Simulation summary

tetragonal InLi2ICl2 (space group I-42m) by HSE06 hybrid DFT → conduction-band effective mass 0.60 m₀
rhombohedral Pb2SeBr2 (space group R-3m), -3.6% strain along the [1-100] axis, no transverse cell relaxation by rev-vdW-DF2 → conduction-band effective mass 0.25 m₀
C4H9PO4Se (space group Pc) by r2SCAN+D3(BJ)-ATM (remark: doubtful) → conduction-band effective mass 2.97 m₀
orthorhombic ordered Ge0.5Si0.5O2 (space group Fdd2), uniaxial strain ε = +3% along [001] by MS0 → conduction-band effective mass 0.49 m₀